Calculations on trigonal Cd₄Se₃Te (P3m1) with HSE yield a calculated minimum direct energy gap of 0.966 eV. Calculations on a two-dimensional (2D) nanosheet of Pt₂SnSe₆ (in the SnPt₂S₆ lattice) with HSE yield a calculated minimum direct energy gap of 1.925 eV.